RPBE-D3//r2SCAN+rVV10 gives the β-Si3N4(0001) surface bearing 6.0 NH2 and 6.0 NH per nm², with adsorbed N2 (non-dissociative adsorption, θ = 0.67 nm⁻²) (remark: not checked against measurements) an adsorption energy (negative if bound) of -0.14 eV.
ωB97M-V//r2SCAN+rVV10 gives SiH2(NMe2)2 adsorbed on Si(100)-(2×1), with one OH and one H on each dimer, and every OH on the same side of the row (non-dissociative adsorption, θ = 0.85 nm⁻²) (remark: not checked against measurements) an adsorption energy (negative if bound) of -0.88 eV.
rev-vdW-DF2 gives CH3NCH2* on Si-terminated Mo3Si(110) (remark: this method missed its lab check) an adsorption energy E_ads (negative = bound) of -1.68 eV and a formation energy taking CH4(g), NH3(g) and H2(g) as reference states of 1.43 eV.
ωB97M-V//r2SCAN+rVV10 predicts that acetone adsorbed on α-quartz SiO2(0001) with 9.7 geminal silanols per nm² (coverage 0.70 per nm², intact) (remark: the same calculation in r2SCAN+rVV10 missed its lab check) has an adsorption energy (negative if bound) of -0.54 eV.
RPBE//rev-vdW-DF2 predicts that Co(acac)2 adsorbed on Al/Co-terminated CoAl(110) precovered with 5.0 CH3 per nm² (1.6 nm² cell, acac: acetylacetonate) (remark: the same calculation in rev-vdW-DF2 missed its lab check on clean surfaces) has an adsorption energy E_ads (negative = bound) of 0.42 eV.
HSE06-D3//r2SCAN+rVV10 predicts that HNMe2 adsorbed on chlorinated monoclinic HfO2(-111), with 2.3 terminal Cl and 6.9 bridging Cl per nm² (non-dissociative adsorption, θ = 0.76 nm⁻²) (remark: not checked against measurements) has an adsorption energy (negative if bound) of -0.58 eV.
rev-vdW-DF2//r2SCAN+rVV10 gives GaCl3/H/Si0.5Ge0.5(100)-(2×1) with 1 ML H, i.e. one H per surface dimer atom (non-dissociative adsorption, θ = 0.82 nm⁻²) (remark: not checked against measurements; one random arrangement of the alloy; counts from the monomer, though the vapour can be largely dimers; at best metastable, as a reacted form is lower in r2SCAN+rVV10) an adsorption energy (negative if bound) of -0.68 eV.
RPA@PBEsol//r2SCAN+rVV10 gives pyridine adsorbed on Ru(0001), with a full layer of H in fcc hollows (non-dissociative adsorption, θ = 0.99 nm⁻²) (remark: not checked against measurements) an adsorption energy (negative if bound) of -0.41 eV.
r2SCAN+rVV10 gives N2 adsorbed on W(110), with half a layer of O in threefold hollows (2×1) (coverage 0.88 per nm², intact) (remark: not checked against measurements) an adsorption energy (negative if bound) of -0.37 eV.
rev-vdW-DF2//r2SCAN+rVV10 predicts that PH3 adsorbed on hydroxylated wurtzite ZnO(0001) with 5.6 bridging OH per nm² (non-dissociative adsorption, θ = 0.92 nm⁻²) (remark: not checked against measurements; the slab has an unscreened polarization field; a bond of the surface opens) has an adsorption energy (negative if bound) of -0.42 eV.
optB88-vdW//rev-vdW-DF2 predicts that cyclo[C(CHCH3)CHCHCHCH] adsorbed on Si-terminated CoSi2(111) precovered with 16.1 Si per nm² (A = 1.49 nm²) (remark: the same calculation in rev-vdW-DF2 missed its lab check on clean surfaces) has an adsorption energy E_ads (negative = bound) of -2.08 eV.
r2SCAN+rVV10 gives SF6 adsorbed on amorphous Al2O3 with 7.2 OH per nm² (coverage 0.90 per nm², intact) (remark: not checked against measurements; one small patch, and a learned potential made the glass; the surface is metastable, as it has a lower form; a bond of the surface opens) an adsorption energy (negative if bound) of -0.42 eV.